Calculated properties

alpha-quartz silica, Na_i-Zr_Si associate, most stable geometry for each charge state
functional: r2SCAN
remark: not checked against measurements
lowest principal value of the elastic dipole (positive if it expands the crystal) (charge +1, Fermi level at the valence band top): 3.0 eV
middle principal value of the elastic dipole (positive if it expands the crystal) (charge +1, Fermi level at the valence band top): 6.5 eV
highest principal value of the elastic dipole (positive if it expands the crystal) (charge +1, Fermi level at the valence band top): 15.8 eV

wurtzite beryllium oxide, Ti_i, minimum-energy geometry along the jump path
functional: HSE06
remark: the supercell may bias an open shell's anisotropy; not checked against measurements
lowest principal value of the elastic dipole (positive if it expands the crystal) (charge +2, Fermi level at the valence band top): 24.9 eV
middle principal value of the elastic dipole (positive if it expands the crystal) (charge +2, Fermi level at the valence band top): 25.3 eV
highest principal value of the elastic dipole (positive if it expands the crystal) (charge +2, Fermi level at the valence band top): 32.0 eV

4H-silicon carbide, v_C-Ti_Si associate, most stable geometry for each charge state
functional: DD-r²SCAN
remark: not checked against measurements
lowest principal value of the elastic dipole (positive if it expands the crystal) (charge +1, Fermi level at the valence band top): -2.2 eV
middle principal value of the elastic dipole (positive if it expands the crystal) (charge +1, Fermi level at the valence band top): -1.0 eV
highest principal value of the elastic dipole (positive if it expands the crystal) (charge +1, Fermi level at the valence band top): 7.9 eV

beta-silicon nitride, Fe_i, most stable geometry for each charge state
functional: r2SCAN
remark: the supercell may bias an open shell's anisotropy; not checked against measurements
lowest principal value of the elastic dipole (positive if it expands the crystal) (charge +2, Fermi level at the valence band top): 1.6 eV
middle principal value of the elastic dipole (positive if it expands the crystal) (charge +2, Fermi level at the valence band top): 3.5 eV
highest principal value of the elastic dipole (positive if it expands the crystal) (charge +2, Fermi level at the valence band top): 4.9 eV